First-principles data

zinc-blende GeSi in F-43m, Na_Ge | r²SCAN with HSE06 band edges (remark: further charges may be stable) | transition level ε(−1/0) measured from the VBM: 0.03 eV | transition level ε(−1/0) measured down from the CBM: 1.07 eV | transition level ε(−2/−1) measured from the VBM: 0.73 eV | transition level ε(−2/−1) measured down from the CBM: 0.37 eV
Na2BeSiO4 in P21/c, H_i | HSE06 | transition level ε(−1/+1) measured from the VBM: 4.72 eV | transition level ε(−1/+1) measured down from the CBM: 1.80 eV
rutile SnO2 in P42/mnm, Al on Sn's site next to Al on Sn's site | HSE06 | transition level ε(0/+1) measured from the VBM: 0.36 eV | transition level ε(0/+1) measured down from the CBM: 2.48 eV | transition level ε(−1/0) measured from the VBM: 0.65 eV | transition level ε(−1/0) measured down from the CBM: 2.19 eV | transition level ε(−2/−1) measured from the VBM: 1.56 eV | transition level ε(−2/−1) measured down from the CBM: 1.28 eV
wurtzite ZnO in P63mc, Cu on Zn's site next to Sn on Zn's site | HSE06 | transition level ε(+1/+2) measured from the VBM: 1.79 eV | transition level ε(+1/+2) measured down from the CBM: 0.74 eV
Rb2TbScTe4 in P2/m, Rb_Tb | r²SCAN+rVV10 with HSE06 band edges (remark: further charges may be stable; 4f levels left out) | transition level ε(−2/−1) measured from the VBM: 0.31 eV | transition level ε(−2/−1) measured down from the CBM: 1.41 eV
AgTaO3 in R-3c, F on O's site | HSE06 (remark: further charges may be stable) | transition level ε(0/+1) measured from the VBM: 3.37 eV | transition level ε(0/+1) measured down from the CBM: 0.00 eV
clinopyroxene MgGeO3 in C2/c, F_O, 8f (0.12, 0.26, 0.12) | r²SCAN with HSE06 band edges | transition level ε(0/+1) measured from the VBM: 3.73 eV | transition level ε(0/+1) measured down from the CBM: 0.86 eV | transition level ε(−1/0) measured from the VBM: 3.76 eV | transition level ε(−1/0) measured down from the CBM: 0.83 eV
alpha-Al2O3, nearest-neighbor O_i–O_i pair | HSE06 (remark: O_i–O_i(-4) may not be converged) | transition level ε(−4/−2) measured from the VBM: 4.62 eV | transition level ε(−4/−2) measured down from the CBM: 3.48 eV
BaTb2S4 in Pnma, K_Ba | DD-RSH-CAM (remark: 4f levels left out) | transition level ε(−1/+1) measured from the VBM: 0.64 eV | transition level ε(−1/+1) measured down from the CBM: 2.40 eV
Ba2In2O5 in Ima2, interstitial Ba | HSE06 (remark: further charges may be stable) | transition level ε(+1/+2) measured from the VBM: 2.11 eV | transition level ε(+1/+2) measured down from the CBM: 0.08 eV | transition level ε(0/+1) measured from the VBM: 2.17 eV | transition level ε(0/+1) measured down from the CBM: 0.02 eV
Cu2CdSnSe3S in Cm, Li_Cd | HSE06 | transition level ε(−1/0) measured from the VBM: 0.04 eV | transition level ε(−1/0) measured down from the CBM: 0.70 eV
Ga3AlN4 in Pm, N_Ga, crystallographic site 1b, atomic coordinates (0.0, 0.5, 0.5) | HSE06 (remark: further charges may be stable) | transition level ε(+1/+2) measured from the VBM: 0.94 eV | transition level ε(+1/+2) measured down from the CBM: 2.78 eV | transition level ε(0/+1) measured from the VBM: 1.92 eV | transition level ε(0/+1) measured down from the CBM: 1.80 eV | transition level ε(−1/0) measured from the VBM: 2.61 eV | transition level ε(−1/0) measured down from the CBM: 1.10 eV
coesite (SiO2), Si_i | HSE06 | transition level ε(0/+1) measured from the VBM: 4.10 eV | transition level ε(0/+1) measured down from the CBM: 3.60 eV | transition level ε(−1/0) measured from the VBM: 6.27 eV | transition level ε(−1/0) measured down from the CBM: 1.44 eV | transition level ε(−2/−1) measured from the VBM: 6.72 eV | transition level ε(−2/−1) measured down from the CBM: 0.99 eV
Sr3Al3Ge2SbO14 in P321, V_Sb | r²SCAN with HSE06 band edges (remark: further charges may be stable) | transition level ε(+2/+3) measured from the VBM: 0.22 eV | transition level ε(+2/+3) measured down from the CBM: 5.25 eV | transition level ε(+1/+2) measured from the VBM: 1.22 eV | transition level ε(+1/+2) measured down from the CBM: 4.25 eV | transition level ε(0/+1) measured from the VBM: 1.62 eV | transition level ε(0/+1) measured down from the CBM: 3.85 eV
GeP2 in Pbam, S on P's site, site 4g at 0.16 0.3 0 | HSE06 (remark: further charges may be stable) | transition level ε(−1/+1) measured from the VBM: 1.56 eV | transition level ε(−1/+1) measured down from the CBM: 0.08 eV
LaB3O6 in C2/c, O vacancy, site 8f at 0.11 0.11 0.72 | r²SCAN with HSE06 band edges (remark: further charges may be stable) | transition level ε(0/+2) measured from the VBM: 3.85 eV | transition level ε(0/+2) measured down from the CBM: 3.54 eV